Calculated properties

ωB97X-D3(BJ) predicts that the gas-phase formation of Ir(CH₃O)F₅ and HF from IrF₆ and CH₃OH by protonolysis has a Ir-F distance (reacting bond in the first reactant) of 1.83 Å, a Ir-F Mayer bond order (reacting bond in the first reactant) of 0.96, a Hirshfeld charge on the Ir in the first reactant of 0.87 e, a H-O distance (reacting bond in the second reactant) of 0.96 Å and a H-O Mayer bond order (reacting bond in the second reactant) of 0.98.

ωB97X-D3(BJ) gives the transition state for the gas-phase ligand-exchange reaction IrF₆ + TiCl₄ → IrClF₅ + TiCl₃F (quartet path) a Ir-F distance (breaking bond) of 2.92 Å, a Ir-F Mayer bond order (breaking bond) of 0.06, a Ti-Cl distance (breaking bond) of 2.46 Å, a Ti-Cl Mayer bond order (breaking bond) of 0.58, a Ir-Cl distance (forming bond) of 3.40 Å and a Ir-Cl Mayer bond order (forming bond) of 0.09.

ωB97X-D3(BJ) gives the gas-phase abstraction IrF6 + H → IrF5 + HF a Ir-F distance (reacting bond in the first reactant) of 1.83 Å, a Ir-F Mayer bond order (reacting bond in the first reactant) of 0.96 and a Hirshfeld charge on the Ir in the first reactant of 0.87 e.

ωB97X-D3(BJ) predicts that the reactant complex (RC) of the protolysis IrF₆(g) + CH₃OH(g) → Ir(CH₃O)F₅(g) + HF(g) (quartet) has a Ir-F distance (bond that the reaction breaks) of 2.03 Å, a Ir-F Mayer bond order (bond that the reaction breaks) of 0.43, a H-O distance (bond that the reaction breaks) of 1.23 Å, a H-O Mayer bond order (bond that the reaction breaks) of 0.48, a Ir-O distance (bond that the reaction forms) of 3.70 Å and a Ir-O Mayer bond order (bond that the reaction forms) of 0.00.

ωB97X-D3(BJ) gives the gas-phase protonolysis TS for IrF₆ + HN(CH₃)₂ → Ir(N(CH₃)₂)F₅ + HF (quartet path) a Ir-F distance (breaking bond) of 2.68 Å, a Ir-F Mayer bond order (breaking bond) of 0.17, a H-N distance (breaking bond) of 1.58 Å, a H-N Mayer bond order (breaking bond) of 0.12, a Ir-N distance (forming bond) of 2.73 Å and a Ir-N Mayer bond order (forming bond) of 0.18.

PBE0-D3(BJ) predicts that gaseous IrF2 has a Ir-F distance (centre to ligand) of 1.836 Å, an intrinsic atomic orbital charge on the central Ir of 1.03 e and a Bader charge on the central Ir of 1.20 e.

ωB97X-D3(BJ) gives the exit-channel complex of the gas-phase IrF₆ + TiCl₄ → IrClF₅ + TiCl₃F ligand exchange (quartet) a Ir-F distance (bond that the reaction breaks) of 3.60 Å, a Ir-F Mayer bond order (bond that the reaction breaks) of 0.00, a Ti-Cl distance (bond that the reaction breaks) of 3.94 Å, a Ti-Cl Mayer bond order (bond that the reaction breaks) of 0.00, a Ir-Cl distance (bond that the reaction forms) of 2.27 Å and a Ir-Cl Mayer bond order (bond that the reaction forms) of 0.84.

ωB97X-D3(BJ) predicts that gaseous IrF4⁺ (triplet, cation of: iridium tetrafluoride) (remark: a ground state's spin is unsure) has a Ir-F distance (center to ligand) of 1.777 Å, a smallest F-Ir-F angle of 90 degrees and a largest F-Ir-F angle of 180 degrees.

ωB97X-D3(BJ) predicts that the product complex of the gas-phase ligand exchange IrF6 + SiH3N(CH3)2 → Ir(N(CH3)2)F5 + SiH3F (quartet) has a Ir-F distance (bond that the reaction breaks) of 3.72 Å, a Ir-F Mayer bond order (bond that the reaction breaks) of 0.00, a Si-N distance (bond that the reaction breaks) of 4.12 Å, a Si-N Mayer bond order (bond that the reaction breaks) of 0.00, a Ir-N distance (bond that the reaction forms) of 1.99 Å and a Ir-N Mayer bond order (bond that the reaction forms) of 0.76.

ωB97X-D3(BJ) predicts that gaseous IrF2(NH2)⁻ (doublet, anion of: amidodifluoroiridium) has a Ir-F distance (center to ligand) of 1.956 Å, a Ir-N distance of 1.968 Å, a F-Ir-F angle of 176 degrees, a smallest F-Ir-N angle of 90 degrees and a largest F-Ir-N angle of 93 degrees.

ωB97X-D3(BJ) gives gaseous IrF2⁻ (triplet, anion of: iridium difluoride) a Ir-F distance (center to ligand) of 1.901 Å and a F-Ir-F angle of 180 degrees.

ωB97X-D3(BJ) predicts that the metathesis reaction IrF₆ + SiH₂I₂ → IrF₅I + SiH₂FI in the gas phase has a Ir-F distance (reacting bond in the first reactant) of 1.83 Å, a Ir-F Mayer bond order (reacting bond in the first reactant) of 0.96, a Hirshfeld charge on the Ir in the first reactant of 0.87 e, a Si-I distance (reacting bond in the second reactant) of 2.41 Å, a Si-I Mayer bond order (reacting bond in the second reactant) of 1.18 and a Hirshfeld charge on the Si in the second reactant of 0.24 e.

ωB97X-D3(BJ) gives gaseous IrFCl⁺ (quintet, cation of: chlorofluoroiridium) a Ir-F distance of 1.832 Å, a Ir-Cl distance of 2.136 Å and a Cl-Ir-F angle of 180 degrees.

ωB97X-D3(BJ) gives the entrance-channel complex of the gas-phase IrF₆ + AlH₃ → IrHF₅ + AlH₂F exchange reaction (quartet) (remark: a structure keeps a stray imaginary mode) a Ir-F distance (bond that the reaction breaks) of 2.01 Å, a Ir-F Mayer bond order (bond that the reaction breaks) of 0.44, a Al-H distance (bond that the reaction breaks) of 1.56 Å, a Al-H Mayer bond order (bond that the reaction breaks) of 0.97, a Ir-H distance (bond that the reaction forms) of 3.94 Å and a Ir-H Mayer bond order (bond that the reaction forms) of 0.00.

ωB97X-D3(BJ) gives the gas-phase ligand exchange IrF6 + Al(CH3)2Cl → IrClF5 + Al(CH3)2F a Ir-F distance (reacting bond in the first reactant) of 1.83 Å, a Ir-F Mayer bond order (reacting bond in the first reactant) of 0.96, a Hirshfeld charge on the Ir in the first reactant of 0.87 e, a Al-Cl distance (reacting bond in the second reactant) of 2.11 Å, a Al-Cl Mayer bond order (reacting bond in the second reactant) of 1.14 and a Hirshfeld charge on the Al in the second reactant of 0.58 e.

ωB97X-D3(BJ) gives the transition state of the gas-phase ligand exchange IrF6 + SiH3N(CH3)2 → Ir(N(CH3)2)F5 + SiH3F (quartet path) a Ir-F distance (breaking bond) of 2.28 Å, a Ir-F Mayer bond order (breaking bond) of 0.19, a Si-N distance (breaking bond) of 2.78 Å, a Si-N Mayer bond order (breaking bond) of 0.07, a Ir-N distance (forming bond) of 2.83 Å and a Ir-N Mayer bond order (forming bond) of 0.13.